1. Nb [Im-3m], interstitial O at the 1/2⟨111⟩ edge dislocation, Burgers vector 1/2⟨111⟩, line along ⟨112⟩, glide plane (110), one defect per 8.0 Å of line: DFT (PBEsol) shortest interatomic distance to O in the bulk crystal 2.03 angstrom, Löwdin charge of O in the bulk -0.52 e
2. GaAs [F4̄3m, no. 216], O substituting for As at the Ga core of the Lomer edge dislocation, Burgers vector 1/2⟨110⟩, line along ⟨110⟩, glide plane (001), core structure: 5/7 ring, one defect per 16.0 Å of line: DFT (r2SCAN) (remark: the crystal between the cell's cores is strongly sheared) nearest-neighbor distance of O in bulk, q = +1 2.01 angstrom, net charge on the oxygen atom from Löwdin population analysis, for the bulk defect with total charge +1 -0.67 e